Simulation summary

According to r²SCAN, the (110) facet of tetragonal Zn4Ag3Pt in P4/mmm (4.1 Å film) has a mean nearest-neighbour (NN) spacing of 2.637 Å, a z_max − z_min of the slab's atomic positions of 2.474 Å and a minimum distance between any two atoms of 2.545 Å.
According to HSE, V_N× (site 3 of 3) in hexagonal W4TaN5 in P-6m2 (40-atom cell) has a N(E) within ~0.4 eV of EF of 0.340 states/eV per atom.
At the r2SCAN+D3(BJ) level, V_Se× in trigonal ZrHf2S4Se2 in P-3m1 (36-atom cell) shows an average outward movement of the atoms coordinating the defect site of 0.039 Å and a largest displacement of a host atom of 0.039 Å.
According to GGA-PBEsol, Ag_Mg in tetragonal GaAuMg2Sr in I4mm (1 in 10) has a N(E) within ~0.4 eV of EF of 0.553 states/eV per atom.
According to PET-OMat-S (machine-learned potential), Mn_Ti in tetragonal NbTiGe in P4/nmm (1 in 8) has a substitutional energy of 0.2 eV.
At the rev-vdW-DF2 level, V_Zr× in trigonal TiZrSe2Te2 in P3m1 (24-atom cell, from the pure elements) shows a defect formation energy of 4.8 eV.
According to r²SCAN, Pt_Pd in tetragonal InPd2La2 in P4/mbm (1 in 12) has a lattice parameter a of 7.947 Å, a c-axis lattice parameter of 3.936 Å, a mean dopant–neighbour distance over the 9 closest atoms of 3.059 Å and a change in average atomic volume of -0.002 %.
According to HSE, the (10-10) facet of trigonal CrLiRb2Br6 in P-3m1 (6.3 Å film) has a surface energy γ of 0.1 J/m2.